Simulation summary

Crystal & Space group & System & Method & Remark & Result \\
\hline
Al3 In1 La2 Pd4 & C222 & - & DFT (r2SCAN) & - & unit-cell parameter a 6.296 Å; b 6.421 Å; c-axis lattice parameter 10.13 Å \\
Co4 Ga3 Sn1 & R$\bar{3}$m & aluminum-for-tin substitution (Al$_\text{Sn}$), 1 in 4 & DFT (PBEsol) & - & density of states within about 0.4 eV of the Fermi energy 0.580 states/eV per atom; spin polarization near the Fermi level 17.26 %; maximum atom-resolved spin moment 0.566 μ_B \\
NaCaYF6 & P3 & - & hybrid DFT (HSE06) & - & calculated largest gap near E$_F$ 9.813 eV; calculated energy of the lowest unoccupied state relative to the highest occupied state 9.813 eV \\
At2 Pb1 & P6$_3$mc & ultrathin sheet, 1 layer & rVV10 & - & cleavage energy 0.29 J/m^2 \\
Ge9 Si2 Sn1 & Cm & bismuth-for-germanium substitution (Bi$_\text{Ge}$) (site 4 of 9), 1 in 27 & DFT (PBEsol) & - & substitution energy 1.23 eV \\
Al10 Cu1 Pt1 W4 & I4/mmm & - & DFT (PBEsol) & - & bulk modulus 169 GPa \\
Mn1 S4 Ti1 V1(010) & Cm & 6.5 Å film & DFT (PBEsol) & doubtful & electron work function 5.03 eV \\
MgV2O6 & C2/c & (001) surface, 8.1 Å film & DFT (r2SCAN) & - & ionization potential 8.57 eV \\
Ga8 Pt1 Y2 & P4/mmm & neutral carbon in an interstitial position (C$_\text{i}$), 44-atom cell, from the pure elements & r2SCAN+SOC & doubtful: it includes the strain energy of another functional's geometry & ΔE$_f$ 1.55 eV \\
In4 La1 Pd1 & Cmcm & - & r2SCAN+rVV10 & - & density of states within about 0.4 eV of the Fermi energy 0.338 states/eV per atom \\
Ir3Ni & P-6m2 & (11-20) surface, 6.7 Å film & BLYP & - & electron work function 4.14 eV \\
Ga2AlPAs2 & P3m1 & neutral Al vacancy (next to 1 As and 3 P), 48-atom cell & DFT (r2SCAN) & doubtful: the moment doesn't fit the electron count, so bands are partly filled on this k-mesh & net spin magnetic moment per cell 1.665 μ_B; maximum atom-resolved spin moment 0.251 μ_B \\
Cd4 Se3 Te1 & Pc & antimony-for-selenium substitution (Sb$_\text{Se}$) (site 1 of 3), 1 in 12 & TASK & - & maximum atom-resolved spin moment 0.225 μ_B \\
Ba5In2Sn & Fmmm & - & hybrid DFT (HSE06) & - & density of states within about 0.4 eV of the Fermi energy 0.842 states/eV per atom \\
C2 Hf4 N3 Ti1 & Immm & - & SevenNet-l3i5 (machine-learned potential) & - & formation energy from the elements -1.48 eV atom⁻¹ \\
Al1 Mg1 Y1(10$\bar{1}$0) & P6$_3$/mmc & 4.4 Å film & r2SCAN+SOC & - & electron work function 3.11 eV \\